amorphous In-Zn-O with In:Zn = 5:1, O atom (bonded to 3 In; 3.12 Å from the defect) at an O vacancy (charge +2; the missing O was bonded to 3 In; nearest metals In at 2.3 Å, In at 2.4 Å, In at 2.4 Å, In at 3.2 Å and In at 3.5 Å) by r²SCAN (remark: such values missed their lab check; a learned potential made the glass) => quadrupole coupling C_Q of ¹⁷O 6.15 MHz, field-gradient asymmetry η 0.63
CdTe, cadmium-site lead (Pb(Cd)), spin magnetic moments of 0 and 1 μB in charge states +2 and +1, respectively by r²SCAN (remark: one charge would lose its carrier to a band) => mass-weighted displacement ΔQ between the charge states (+2/+1) 3.10 amu^½ Å, largest displacement of an atom between the charge states (+2/+1) 0.10 Å
the gas-phase reaction Hf(CH3)2Cp2 + SiCl(OSiH3)3 → Hf(CH3)2CpCl + Si(OSiH3)3(cyclo[CHCHCHCHCH]), second reactant: a molecular model of a chloride; surface modeled: silica by PBE0-D3(BJ)//ωB97X-D3(BJ) (remark: not checked against measurements) => transition-state enthalpy at 298 K (relative to the separated reactants, singlet path, step 2 of 2) 129.6 kJ/mol
bare Al(111), C atom (in C4H10Ga; bonded to 2 H, C and Ga; one of 2 alike) of reacted GaEt3 (split into C4H10Ga (on Al) and C2H5 (on Al)), coverage 0.91 per nm² by RPBE ΔSCF on r2SCAN+rVV10 geometries (remark: its lab check passed, but had no case like this; other products may be lower) => core-level C 1s binding energy (from the Fermi level, calibrated to one measured line) 283.60 eV
GaAs (space group F-43m, No. 216), ordered alloy with S substituting for 1 of 8 As atoms, F-43m Ga8As7S simulation cell, zero net charge by r²SCAN (remark: good to about 1 Å³) => volume change per S atom (from the pure host) 2.3 Å³
beta-Si3N4 (space group P63/m), interstitial Ir, charge +2, spin 1/2, about Ci symmetry, nucleus: Ir with 6 N at 2.26 to 2.54 Å, part of the defect and with the most spin by HSE (remark: transition-metal guests' couplings missed their lab check; much of the isotropic part may be the PAW potential's error; the PAW potential made test molecules' isotropic parts too large; the orbital term is left out, and may be large; the isotropic part lacks core polarization; in a test radical the isotropic part was over 25% off the all-electron value) => principal ¹⁹³Ir hyperfine value (smallest in size) 8.93 MHz, principal ¹⁹³Ir hyperfine value (middle in size) -15.7 MHz, principal ¹⁹³Ir hyperfine value (largest in size) 45.1 MHz
dissociation of adsorbed C6H6 into adsorbed cyclo[CCHCHCHCHCH] and adsorbed H on Ir(100) by harmonic transition-state theory on r2SCAN+rVV10//rev-vdW-DF2 (remark: the same calculation in rev-vdW-DF2 missed its lab check on barriers) => log10 of the forward rate constant in s⁻¹ (200 °C) -0.2, log10 of the forward rate constant in s⁻¹ (300 °C) 2.1, log10 of the forward rate constant in s⁻¹ (400 °C) 3.7, log10 of the backward rate constant in s⁻¹ (300 °C, per site at unit coverages) 6.3, log10 of the reaction probability per collision from the gas (300 °C) 0.0
fluorinated α-phase Al2O3(0001) with 10.2 F per square nanometre, ligand transfer F* + SiCl2(CH3)2 → Cl* + SiFCl(CH3)2, which hands Cl to a top Al atom (originally bonded to 2 O and 2 F), 1.37 nm² slab cell by HSE06-D3(BJ)//r2SCAN+rVV10 (remark: r2SCAN+rVV10 missed its lab check on barriers; a more strongly bound state lies off this path; the starting site has a lower form) => overall barrier (largest rise from any state to a later one, desorption included) 0.53 eV
ordered Hf0.5Zr0.5O2 (space group Pc, No. 7), aluminum–titanium complex (Al(Hf)–Ti(Hf)), polar orthorhombic phase, Hf and Zr in alternate (001) planes, charge -1, atom: Al with 6 O at 1.89 to 2.15 Å, part of the defect by HSE06 ΔSCF on r2SCAN geometries (remark: such values missed their lab check, which had only other elements) => core-level Al 2p binding-energy shift (relative to Al on Hf's site at charge -1) -0.13 eV
LaF3(0001), reaction La* + 3 F* + 2 Htfac(g) → La vacancy + LaF(tfac)2(g) + 2 HF(g) (tfac = trifluoroacetylacetonate) at a top La atom (originally bonded to 9 F), 1.33 nm² cell by ωB97M-V//r2SCAN+rVV10 (remark: r2SCAN+rVV10 missed its lab check on which materials etch) => overall reaction energy per atom removed 5.55 eV
a-InGaZnO (In:Ga:Zn = 10:1:1), In atom (neighbours O at 2.09, 2.09, 2.12, 2.18, 2.32 and 2.35 Å; nearest metal Ga at 3.03 Å; 2.92 Å from the defect) at interstitial H (charge +1; as a hydroxyl; nearest metals In at 2.8 Å, In at 2.9 Å, In at 2.9 Å, In at 3.0 Å and In at 3.0 Å) by HSE06 ΔSCF on r2SCAN geometries (remark: not checked against measurements; a learned potential made the glass; includes a lasting rearrangement of the glass; without the cell's charged background, about 0.2 eV higher per unit of positive charge) => core-level In 3d binding-energy shift (relative to its element's mean in the defect-free film) -0.27 eV
amorphous In-Ga-O with In:Ga = 2:1, In atom (bonded to 6 O; 3.26 Å from the defect) at an O vacancy holding one H (charge +1; as H on metal; the missing O was bonded to 1 In and 2 Ga; nearest metals Ga at 1.8 Å, Ga at 2.0 Å, In at 2.6 Å, In at 3.3 Å and In at 3.3 Å) by LAK on r2SCAN geometries (remark: such values missed their lab check, which had only other elements; a learned potential made the glass) => quadrupole coupling C_Q of ¹¹⁵In -166 MHz
reaction of HF2⁻ with Si(CH2SiH3)(OH)2-OSiH3 in water that breaks the Si-O bond (cluster model of a low-k film or silane monolayer), 3 additional explicit water molecules, 1 M etchant, associative mechanism by ωB97M-V/C-PCM//B3LYP-D4 (remark: this method missed its lab check) => Gibbs energy barrier at 25 °C (largest rise from the reactants or any minimum reached first) 56.9 kJ/mol, log10 of the Eyring rate per bond in s⁻¹ (25 °C, 1 mol/L of etchant) 2.8
titanium at the coincidence-lattice interface of iridium (111) with the aluminum-terminated (0001) face of α-phase Al2O3, most stable interstitial site, solute density one per 0.77 nm², cells matched 3:1 at the surfaces, in-plane twist 30°, Al2O3 strains -1.1% and -1.1% by r²SCAN (remark: not checked against measurements; an idealized interface, with no sites tried inside the Al2O3; the cell's two interfaces act on each other across the thin layer) => segregation energy from a substitutional site in bulk Ir (negative if bound) 0.44 eV
clean nickel (111) surface, ordered monolayer of the carboxylic acid C13H26O2 (R-COOH → RCOO* + ½ H2, R = dodecyl), coverage 4.81 molecules nm⁻², 1 per surface cell by BEEF-vdW on rev-vdW-DF2 geometries (remark: this kind of calculation missed its lab check; such changes were mostly too negative) => change in work function on coating -1.35 eV
4H-SiC, chlorine–magnesium complex (Cl(C)–Mg(Si)), 4H polytype, 0 charge state, C1 symmetry by RPBE at r2SCAN's lattice => mean distance from Mg to 3 C neighbours (for the defect's Mg) 2.021 Å
siloxane-terminated α-quartz SiO2(0001), band of the rock of CH3 bonded to C (mixed with the C-C stretch of CH3 bonded to C; the higher in wavenumber of 2 such; 4 modes per cell) at the reacting site after the step Hf(NEtMe)4 → Hf(NEtMe)3* + NEtMe*, 1.4 nm² per periodic cell by r2SCAN+rVV10 (remark: such values missed their lab check in r2SCAN+rVV10; the product may have lower forms) => harmonic wavenumber (intensity-weighted mean) 1078 cm-1, harmonic wavenumber with D in place of H 896 cm-1
hydroxylated monoclinic HfO2(-111) surface (2.3 terminal OH/nm², 2.3 bridging OH/nm²), surface Hf atom (bonded to 6 O, and to Si of the adsorbate; 1.8 Å below the adsorbate-free surface's top heavy atom) beside intact adsorbed SiF2, coverage = 0.76/nm2 by r2SCAN+rVV10 => shortest bond length Hf-O 2.07 Å, longest bond length Hf-O 2.26 Å, bond length Hf-Si (to the adsorbate) 2.82 Å
amorphous In-Zn-O with In:Zn = 1:2, Zn atom (bonded to 4 O; 2.77 Å from the defect) at interstitial H (charge -1; as a hydroxyl; nearest metals Zn at 2.5 Å, Zn at 2.6 Å, Zn at 2.6 Å, In at 2.7 Å and In at 2.7 Å) by r²SCAN (remark: not checked against measurements; a learned potential made the glass; it may ionize in a larger cell; metals trap two of the electrons, and in HSE06 such forms are almost never as stable as charge +1; includes a lasting rearrangement of the glass; without the cell's charged background, about 0.2 eV higher per unit of positive charge; with the core hole its sign may differ) => initial-state Zn 1s binding-energy shift (relative to its element's mean in the defect-free film) 0.30 eV, initial-state Zn 1s binding-energy shift (relative to the same atom without the defect) 0.01 eV
second intermediate in the aqueous cleavage of the Si-O bond of Si(OSiH3)3-OSiH3 (a cluster model of SiO2) by two HF, 3 further explicit waters, etchant at 1 mol/L, its parts already together, associative path; at this point: adduct by ωB97M-V/SMD//B3LYP-D4 => Si-O Wiberg bond order (bond to the leaving group) 0.69, intrinsic atomic orbital charge on the central Si 1.91 e, intrinsic atomic orbital charge on the leaving O -1.00 e, Si-F Wiberg bond order (new bond) 0.49
Si(110) surface with all other surface sites capped by H, reaction Br* + H* → HBr(g) (recombinative desorption) at two top atoms that face each other across a trough (Si-Br and Si-H), in-plane supercell area 1.25 nm² by r2SCAN+rVV10 (remark: not checked against measurements) => reaction energy (to the separated products) 3.17 eV, reaction energy (to the adsorbed products, before desorption) 2.86 eV, desorption energy of the gaseous product 0.31 eV
threefold-coordinated Ga atom with one dangling bond and three N neighbours, near the interface between SiO2 and the polar faces of Al0.25Ga0.75N, 0.6 Å into the Al0.25Ga0.75N from interface 1, the metal face, (0001), of Al0.25Ga0.75N against SiO2, total charge 0, reaction: Ga-H → bare Ga + H on a nearby anion by r²SCAN (remark: one path at one site in one model; the end is hardly a minimum; the products have a lower arrangement; only H's modes are counted, with one too many at the saddle; not checked against measurements) => zero-point correction to the forward barrier (with hydrogen) -0.028 eV, zero-point correction to the forward barrier (with deuterium) -0.020 eV, zero-point correction to the reverse barrier (with hydrogen) -0.081 eV, zero-point correction to the reverse barrier (with deuterium) -0.057 eV, zero-point correction to the reaction energy (with hydrogen) 0.054 eV, zero-point correction to the reaction energy (with deuterium) 0.038 eV
short-circuited Pt(001)/PbTiO3(001)/Pt(001) capacitor with a tetragonal P4mm film, 17 cation planes thick, ending in PbO, fcc Pt strained to fit the film, abrupt single-domain model, with Ba in place of all the outermost cations at its top interface, polarized toward the top interface, at the interface that the polarization points away from by r2SCAN+rVV10 (remark: not checked against measurements) => areal density of contacts from the film's O to the electrode's Pt 6.6 per nm², shortest length of contacts from the film's O to the electrode's Pt 2.02 Å, mean length of contacts from the film's O to the electrode's Pt 2.02 Å, areal density of contacts from the film's Pb to the electrode's Pt 6.6 per nm², shortest length of contacts from the film's Pb to the electrode's Pt 2.72 Å, mean length of contacts from the film's Pb to the electrode's Pt 2.72 Å
β-Ga2O3 (space group C2/m), Li on Ga's site next to a vacancy of O, on the Ga site with 4 O neighbours at a mean 1.84 Å and the O site with 3 Ga neighbours at a mean 1.91 Å, net spin 1 μB at charge +1 and 0 μB at charge 0 by DD-r2SCAN (remark: such values missed their lab check) => vertical emission energy if radiative (electron capture at charge +1) 2.31 eV, vertical photoionization energy (electron release from charge 0) 5.07 eV